B1-MoN in Fm-3m
functional: DFT (PBEsol)
density: 9.246 g/cm³
mean distance to the nearest neighbour: 2.145 Å
lattice constant a: 4.291 Å
mean distance from the Mo site to its 6 nearest neighbours: 2.145 Å
lab value: MoN (B1 (NaCl type), Fm-3m): a = 4.213 Å (film, epitaxial, stoichiometric, reactive dc sputtered); MoN (hexagonal): density = 9.2 g/cm³ (298 K)

tetragonal Hf$_{8}$GaN$_{4}$ in I4/m, No. 87
functional: DFT (r2SCAN)
density: 12.92 g/cm³
mean distance to the nearest neighbour: 2.268 Å
lattice constant a: 11.11 Å
lattice constant c: 3.233 Å
mean distance from the Hf site to its 3 nearest neighbours: 2.237 Å

orthorhombic YScAl$_{4}$ in Pmma, No. 51
functional: DFT (r2SCAN)
density: 3.505 g/cm³
mean distance to the nearest neighbour: 2.852 Å
lattice constant a: 5.454 Å
lattice constant b: 5.448 Å
lattice constant c: 7.710 Å
mean distance from the Y site to its 16 nearest neighbours: 3.246 Å

Cd2HgZn2Se5 in R3m
functional: DFT (r2SCAN)
density: 5.960 g/cm³
mean distance to the nearest neighbour: 2.550 Å
lattice constant a: 4.198 Å
lattice constant c: 52.08 Å
mean distance from the Cd site to its 4 nearest neighbours: 2.628 Å

beta-SnSe in Cmcm, No. 63
functional: rev-vdW-DF2
density: 6.128 g/cm³
mean distance to the nearest neighbour: 2.742 Å
lattice constant a: 4.265 Å
lattice constant b: 11.76 Å
lattice constant c: 4.272 Å
shortest distance from Sn to another atom: 2.742 Å
lab value: SnSe (Pnma): density = 6.179 g/cm³

hexagonal MnGa$_{2}$Al$_{6}$ in P-62m, No. 189
functional: DFT (r2SCAN)
density: 4.275 g/cm³
mean distance to the nearest neighbour: 2.530 Å
lattice constant a: 7.119 Å
lattice constant c: 3.153 Å
mean distance from the Mn site to its 9 nearest neighbours: 2.480 Å

trigonal Na$_{2}$TeF$_{6}$ in P-31m, No. 162, ordering with P-31m symmetry, 33% of pairs unlike
functional: DFT (r2SCAN)
density: 4.232 g/cm³
mean distance to the nearest neighbour: 2.237 Å
lattice constant a: 6.138 Å
lattice constant c: 6.918 Å

monoclinic Sc$_{6}$Zn$_{6}$SnPb$_{2}$ in C2/m, No. 12
functional: DFT (r2SCAN)
density: 6.722 g/cm³
mean distance to the nearest neighbour: 2.686 Å
lattice constant a: 7.976 Å
lattice constant b: 13.64 Å
lattice constant c: 5.451 Å
β of the conventional cell: 95.51 °